r2SCAN run on CrAsSe in Pca2_1 finished: ∂E_g/∂p = 36.4 meV/GPa, calculated volume deformation potential of the band gap a_V = -3.26 eV, calculated slope of the minimum direct gap vs. ln(V/V_0) = -2.90 eV, d(log moment)/d(log volume) = 0.49, bulk modulus of elasticity = 89.6 GPa
r2SCAN+rVV10 shifted to the HSE06 gap run on C8H7BrO2Ru in P-1 finished: index of refraction at 589 nm along a principal axis tilted 36° from b = 1.84, principal index of refraction at λ = 589 nm with vibration direction 29° from c = 1.89, 589 nm refractive index along an indicatrix axis inclined at 18° to a = 2.03